At the r2SCAN meta-GGA level, BaMoS3 (C2/m) shows a density of 4.30 g/cm3, an energy above the convex hull of competing phases of 69 meV per atom and an atomization energy per atom of 4.80 eV per atom. According to r²SCAN+rVV10, GeSi$_{2}$Te$_{5}$ (P-1) has a density of 4.71 g/cm3, an energy above the convex hull of competing phases of 65 meV per atom and an atomization energy per atom of 3.29 eV per atom. At the r²SCAN+rVV10 level, Cr$_{2}$InBS$_{6}$ (R-3) shows a density of 3.84 g/cm3, an energy above the convex hull of competing phases of 54 meV per atom and an atomization energy per atom of 4.28 eV per atom. According to r2SCAN meta-GGA, PbTcNa$_{2}$ (P4/nmm) has a density of 5.89 g/cm3, an energy above the convex hull of competing phases of 85 meV per atom, an atomization energy per atom of 2.91 eV per atom and a density of states at the Fermi level of 0.58 per eV per atom. At the r²SCAN+U level, CuCo2O4 (Imma) shows a density of 5.98 g/cm3, an energy above the convex hull of competing phases of 46 meV per atom and a density of states at the Fermi level of 0.01 per eV per atom. At the r²SCAN+rVV10 level, IrPt$_{2}$CoTe$_{6}$ (P2/m) (ISPIN = 1) shows a density of 10.01 g/cm3, an atomization energy per atom of 4.27 eV per atom and a density of states at the Fermi level of 0.449 per eV per atom. According to r2SCAN meta-GGA, BaLaNbO5 (P212121) has a density of 6.32 g/cm3, an energy above the convex hull of competing phases of 40 meV per atom and an atomization energy per atom of 6.66 eV per atom. According to r²SCAN+rVV10, Fe$_{2}$Mg$_{2}$Se$_{5}$ (P-3m1) has a density of 4.50 g/cm3, an energy above the convex hull of competing phases of 75 meV per atom and an atomization energy per atom of 3.79 eV per atom. At the r²SCAN+U level, MnFeP$_{2}$O$_{8}$ (Pmc2$_{1}$) shows a density of 3.65 g/cm3 and an energy above the convex hull of competing phases of 11 meV per atom. According to r2SCAN meta-GGA, ZrNiSi (F-43m) has a density of 6.08 g/cm3, an energy above the convex hull of competing phases of 60 meV per atom and an atomization energy per atom of 5.88 eV per atom. At the r2SCAN meta-GGA level, Ba2CaMnSe4 (Cmc21) shows a density of 4.62 g/cm3, an energy above the convex hull of competing phases of 63 meV per atom and an atomization energy per atom of 4.41 eV per atom. According to r2SCAN meta-GGA, Zr$_{3}$BN$_{5}$ (Pmmm) has a density of 4.55 g/cm3, an energy above the convex hull of competing phases of 220 meV per atom and an atomization energy per atom of 6.74 eV per atom. According to r2SCAN meta-GGA, VCo3Be2 (P-3m1) has a density of 7.06 g/cm3, an energy above the convex hull of competing phases of 26 meV per atom, an atomization energy per atom of 4.64 eV per atom and a density of states at the Fermi level of 0.25 per eV per atom. According to r2SCAN meta-GGA, In$_{2}$ZnSiN$_{4}$ (P2$_{1}$) has a density of 6.17 g/cm3, an energy above the convex hull of competing phases of 84 meV per atom and an atomization energy per atom of 4.21 eV per atom. At the r²SCAN+rVV10 level, ZrSbAs (P2/m) shows a density of 6.61 g/cm3, an energy above the convex hull of competing phases of 75 meV per atom, an atomization energy per atom of 4.77 eV per atom and a density of states at the Fermi level of 0.36 per eV per atom. At the r2SCAN meta-GGA level, ReLi$_{2}$Cl$_{6}$ (P-31m) shows a density of 3.70 g/cm3 and an atomization energy per atom of 3.42 eV per atom. At the r²SCAN+rVV10 level, TiO$_{4}$C (Fdd2) shows a density of 3.04 g/cm3, an energy above the convex hull of competing phases of 42 meV per atom and an atomization energy per atom of 6.34 eV per atom. At the r²SCAN+rVV10 level, ScSiBi$_{4}$ (P2$_{1}$/m) shows a density of 9.12 g/cm3, an energy above the convex hull of competing phases of 176 meV per atom, an atomization energy per atom of 3.32 eV per atom and a density of states at the Fermi level of 0.43 per eV per atom. According to r2SCAN meta-GGA, Mg$_{3}$B$_{20}$ (R3m) has a density of 2.43 g/cm3 and an atomization energy per atom of 5.60 eV per atom. At the r2SCAN meta-GGA level, HfCaGe$_{2}$ (P2$_{1}$/m) shows a density of 7.18 g/cm3, an energy above the convex hull of competing phases of 37 meV per atom, an atomization energy per atom of 4.74 eV per atom and a density of states at the Fermi level of 0.27 per eV per atom. At the r²SCAN+rVV10 level, Cu$_{3}$Y$_{2}$As$_{4}$ (I4/mmm) shows a density of 6.97 g/cm3, an energy above the convex hull of competing phases of 14 meV per atom, an atomization energy per atom of 4.54 eV per atom and a density of states at the Fermi level of 0.23 per eV per atom. According to r2SCAN meta-GGA, Ti$_{2}$AlN$_{3}$ (I4/mmm) has a density of 4.99 g/cm3, an energy above the convex hull of competing phases of 136 meV per atom, an atomization energy per atom of 6.26 eV per atom and a density of states at the Fermi level of 0.27 per eV per atom. According to r2SCAN meta-GGA, Nb$_{2}$ScZnN$_{5}$ (P3m1) has a density of 5.70 g/cm3, an energy above the convex hull of competing phases of 88 meV per atom, an atomization energy per atom of 5.81 eV per atom and a density of states at the Fermi level of 0.14 per eV per atom. At the r2SCAN meta-GGA level, AlMnBa$_{2}$N$_{3}$ (P-1) shows a density of 5.62 g/cm3, an energy above the convex hull of competing phases of 102 meV per atom and an atomization energy per atom of 4.52 eV per atom. At the r2SCAN meta-GGA level, ZnGa2SnN4 (Pna21) shows a density of 6.38 g/cm3, an energy above the convex hull of competing phases of 9 meV per atom and an atomization energy per atom of 4.06 eV per atom. At the r²SCAN+rVV10 level, PtBi$_{2}$O$_{6}$ (P2$_{1}$/c) shows a density of 9.92 g/cm3, an energy above the convex hull of competing phases of 92 meV per atom and an atomization energy per atom of 4.11 eV per atom. According to r2SCAN meta-GGA, ScTaMn4 (R3m) has a density of 8.30 g/cm3, an energy above the convex hull of competing phases of 86 meV per atom, an atomization energy per atom of 4.18 eV per atom and a density of states at the Fermi level of 0.55 per eV per atom. According to r²SCAN+U, TiHf$_{2}$O$_{5}$ (C2/m) has a density of 7.64 g/cm3 and an energy above the convex hull of competing phases of 108 meV per atom. At the r2SCAN meta-GGA level, ordered Zr$_{2}$Ta$_{0.5}$Nb$_{0.5}$N$_{3}$ (P-62m) shows a density of 7.87 g/cm3, an energy above the convex hull of competing phases of 183 meV per atom, an atomization energy per atom of 7.06 eV per atom and a density of states at the Fermi level of 0.47 per eV per atom. According to r2SCAN meta-GGA, Co$_{2}$BaO$_{3}$ (I4$_{1}$/amd) has a density of 6.06 g/cm3, an energy above the convex hull of competing phases of 84 meV per atom and an atomization energy per atom of 4.99 eV per atom. According to r2SCAN meta-GGA, Sc4BN5 (Pca21) has a density of 4.19 g/cm3, an energy above the convex hull of competing phases of 87 meV per atom and an atomization energy per atom of 6.56 eV per atom. At the r2SCAN meta-GGA level, Sn$_{3}$In$_{2}$Si$_{2}$ (Cmc2$_{1}$) shows a density of 5.57 g/cm3, an energy above the convex hull of competing phases of 171 meV per atom, an atomization energy per atom of 3.25 eV per atom and a density of states at the Fermi level of 0.25 per eV per atom.